Task: estimate the DFT (r2SCAN) result for a Pb₂SnS₃(100) slab [Imm2] (8.3 Å thin film).
Answer: ionization energy 4.69 eV

Q: What does hybrid DFT (HSE06) give for the (010) surface of Mg2SiO4 [Fddd] (9.3 Å film)?
A: The ionization energy is 8.57 eV.

Q: What does HSEsol give for a EuFCl(100) slab [P4/nmm] (8.0 Å thin film)?
A: The ionization energy is 3.75 eV.

Task: estimate the hybrid DFT (HSE06) result for a Hg₂Zn₃S₂Te₃(010) slab [Imm2] (6.4 Å thin film).
Answer: ionization energy 5.16 eV

Q: What does r2SCAN+D3(BJ)-ATM give for a MgTiN₂(11-20) slab [R-3m] (13.5 Å thin film)?
A: The ionization energy is 4.16 eV.

Task: estimate the HSE03 result for a sheet of InGaS2 [Cm] (2 layers) (remark: doubtful).
Answer: ionization energy 5.81 eV

Task: estimate the HSE12s result for the (001) surface of Li4SeO5 [C2/c] (11.6 Å film).
Answer: ionization energy 6.97 eV

Task: estimate the DFT (PBEsol) result for a (100)-oriented slab of K₂MgGeSe₄ (ca. 12 Å thick, in the ordered crystal's own setting).
Answer: ionization energy 5.78 eV

Task: estimate the DFT (PBEsol) result for a (11-20)-oriented slab of HfTe (roughly 7 Å in thickness, outermost Te sites occupied by Se).
Answer: ionization energy 3.64 eV

Q: What does hybrid DFT (HSE06) give for a VO₂(100) slab [I4/m] (15.0 Å thin film)?
A: The ionization energy is 6.55 eV.

Task: estimate the HSE03 result for a nanosheet of ZnRe₂O₈ [P-3m1] (1-layer).
Answer: ionization energy 9.82 eV

Task: estimate the PBEsol+D3(BJ) result for the (10-10) surface of SrTe [P63/mmc] (4.0 Å film).
Answer: ionization energy 4.58 eV

Task: estimate the hybrid DFT (HSE06) result for an alpha-NaVO₃(110) slab (13.8 Å thin film).
Answer: ionization energy 8.06 eV

Task: estimate the LAK result for a nanosheet of SrBi₂O₄ [R-3m] (1-layer).
Answer: ionization energy 4.60 eV

Q: What does r2SCAN+D3(BJ) give for a Cs₅H₄Br(110) slab [C2/m] (13.0 Å thin film)?
A: The ionization energy is 3.09 eV.

Task: estimate the DFT (r2SCAN) result for a BaGaGeH(11-20) slab [P3m1] (10.8 Å thin film).
Answer: ionization energy 3.60 eV

Task: estimate the WC result for a PbSnS₂(010) slab [C2/m] (16.4 Å thin film) (remark: doubtful: the cells may differ in a second way, such as a distortion that only some of them made, so their differences needn't come from the stated change).
Answer: ionization energy 4.22 eV

Task: estimate the r2SCAN+rVV10 result for a sheet of Bi2Se2Te [R3m] (1 layer) (remark: doubtful).
Answer: ionization energy 5.65 eV

Task: estimate the hybrid DFT (HSE06) result for a KNa₂CrO₄(100) slab [I-42m] (5.7 Å thin film).
Answer: ionization energy 5.24 eV

Task: estimate the r2SCAN+D3(BJ) result for a nanosheet of Hf₃Zr₂Se₁₀ [C2/m] (1-layer).
Answer: ionization energy 5.92 eV

Q: What does hybrid DFT (HSE06) give for a K₂PtH₄(100) slab [P4₂/mnm] (13.9 Å thin film)?
A: The ionization energy is 5.48 eV.

Q: What does r2SCAN+D4 give for a CdZn₂S₃(100) slab [Imm2] (7.7 Å thin film)?
A: The ionization energy is 6.28 eV.

Q: What does DFT (PBEsol) give for a (0001)-oriented slab of Li₂NiO₂ (≈10-Å-thick layer)?
A: The ionization energy is 2.43 eV.

Task: estimate the r2SCAN+D3(BJ) result for a nanosheet of In₃GaSe₄ [Cm] (2-layer stack) (remark: doubtful).
Answer: ionization energy 5.74 eV